Calculated properties

When a peroxide defect (q = +2) formed by hole self-trapping in amorphous In-Ga oxide with In:Ga = 3:1 (residing within a few Å of an O atom with states at the top of the valence band, original first shell: In at 2.01, 2.09 and 2.11 Å) is calculated with HISS (remark: a learned potential made the glass; not checked against measurements, and a related check on crystals missed; one site in one model), the trap depth E<sub>c</sub> − E<sub>t</sub> (2+/0) is 1.58 eV and the trap level E<sub>t</sub> − E<sub>v</sub> (2+/0) is 1.67 eV.

When interstitial O in amorphous In-Ga oxide (In:Ga = 1:5) (at a site where it rests at charge 0 as a peroxide ion, with O bonded to Ga at 1.91 Å, Ga at 2.07 Å, and O bonded to Ga at 1.98 Å, Ga at 2.29 Å) is calculated with r2SCAN (remark: a learned potential made the glass; not checked against measurements, and a related check on crystals missed; the RPA puts such levels lower in energy; one site in one model), the trap depth E<sub>c</sub> − E<sub>t</sub> (0/2-) is 0.94 eV.

We ran HSE06 (relaxed in HSE06) on interstitial H in amorphous InGaZnO4 (168-atom sample no. 5) (remark: a learned potential made the glass; not checked against measurements; the RPA puts such levels lower in energy) and found that its position of the (+1/-1) defect level below the bottom of the conduction band (energetically most favourable site for each charge, hydride centres only at -1) is -0.70 eV and its thermodynamic (+1/-1) level measured downwards from the conduction band minimum, with the site optimized separately for each charge state is -0.22 eV.

We ran DD-PBE0 on interstitial O<sub>2</sub> in amorphous In-Ga-O (In:Ga = 1:1) (at a void-edge site hosting molecular O<sub>2</sub> (S = 1) at q = 0, neither O coordinated to a metal) (remark: a learned potential made the glass; not checked against measurements, and a related check on crystals missed; one site in one model) and found that its trap depth E<sub>c</sub> − E<sub>t</sub> (0/-) is 0.71 eV.

When O-vacancy defect in a-In-Ga-Zn-O of metal composition In:Ga:Zn = 3:1:1 (atomic) (structure 6, 168 atoms per cell) is calculated with HSE06 (relaxed in HSE06) (remark: a learned potential made the glass; not checked against measurements; the RPA puts such levels lower in energy), the thermodynamic (+2/0) level measured downwards from the conduction band minimum, with the site optimized separately for each charge state is -0.33 eV.

We ran DD-PBE0 on interstitial O in amorphous In-Zn oxide (In:Zn = 1:3) (at a site where it rests at charge 0 as a peroxide ion, with O bonded to Zn at 2.06 Å, Zn at 2.06 Å, In at 2.40 Å, and O bonded to Zn at 1.96 Å, Zn at 2.16 Å, Zn at 2.24 Å) (remark: a learned potential made the glass; not checked against measurements, and a related check on crystals missed; a single hole may be bound too weakly; one site in one model; includes a lasting rearrangement of the glass; a lower form of another sort isn't counted) and found that its trap depth E<sub>c</sub> − E<sub>t</sub> (-/2-) is 1.99 eV and its trap level E<sub>t</sub> − E<sub>v</sub> (-/2-) is 0.86 eV.

We ran dielectric-dependent range-separated hybrid r2SCAN on substitutional O on the N site (O_N) in freestanding monolayer h-BN (remark: the conduction band edge is a weakly bound state; such values missed their lab check) and found that its trap depth E<sub>c</sub> − E<sub>t</sub> (+/0) is 2.55 eV.

When O-site Cl in amorphous Ga-Zn mixed oxide ([Ga]:[Zn] = 1:5) (O site, d(Ga–O) = 1.82, 1.84 Å and d(Zn–O) = 1.98 Å in the defect-free cell) is calculated with HSE06 (relaxed in HSE06) (remark: a learned potential made the glass; not checked against measurements; one site in one model; the ion has left its site, so it's more like an interstitial near a neutral vacancy), the trap depth E<sub>c</sub> − E<sub>t</sub> (+/-) is 0.22 eV.

When interstitial oxygen in amorphous indium gallium zinc oxide (In:Ga:Zn = 1:4:1) (at a site where it rests at charge 0 as a peroxide ion, with O bonded to Ga at 1.91 Å, Zn at 1.94 Å, and O bonded to Ga at 1.86 Å, In at 2.26 Å) is calculated with HSE06 (remark: a learned potential made the glass; not checked against measurements, and a related check on crystals missed; a single hole may be bound too weakly; one site in one model), the trap depth E<sub>c</sub> − E<sub>t</sub> (-/2-) is 1.74 eV and the trap level E<sub>t</sub> − E<sub>v</sub> (-/2-) is 1.25 eV.

We ran DD-PBE0 on N on O's site in amorphous In2O3 (at an O site originally bonded to In at 2.10 Å, In at 2.18 Å, In at 2.21 Å, In at 2.22 Å) (remark: a learned potential made the glass; not checked against measurements, and a related check on crystals missed; a single hole may be bound too weakly; one site in one model) and found that its trap depth E<sub>c</sub> − E<sub>t</sub> (+/0) is 0.10 eV, its trap depth E<sub>c</sub> − E<sub>t</sub> (0/-) is 0.63 eV, its trap level E<sub>t</sub> − E<sub>v</sub> (+/0) is 2.43 eV and its trap level E<sub>t</sub> − E<sub>v</sub> (0/-) is 1.90 eV.

We ran DD-PBE0 on nitrogen incorporated in place of oxygen in an amorphous oxide of In, Ga and Zn in the atomic ratio 3:1:2 (fourfold-coordinated O site, originally 1.88 Å from Ga, 2.01 Å from Zn, 2.10 and 2.16 Å from two In) (remark: a learned potential made the glass; not checked against measurements, and a related check on crystals missed; one site in one model; may include the glass's own relaxation) and found that its trap depth E<sub>c</sub> − E<sub>t</sub> (+/-) is 0.75 eV and its trap level E<sub>t</sub> − E<sub>v</sub> (+/-) is 2.20 eV.

When O_i in a-In-Zn-O (In:Zn = 1:1) (site forming a peroxide O–O dimer in charge state 0, first O bound to In (2.16 Å) and In (2.16 Å), second to Zn (2.01 Å) and In (2.23 Å)) is calculated with DD-PBE0 (remark: a learned potential made the glass; not checked against measurements, and a related check on crystals missed; a single hole may be bound too weakly; one site in one model), the trap depth E<sub>c</sub> − E<sub>t</sub> (0/-) is 0.15 eV, the trap depth E<sub>c</sub> − E<sub>t</sub> (-/2-) is 1.43 eV, the trap level E<sub>t</sub> − E<sub>v</sub> (0/-) is 2.61 eV and the trap level E<sub>t</sub> − E<sub>v</sub> (-/2-) is 1.33 eV.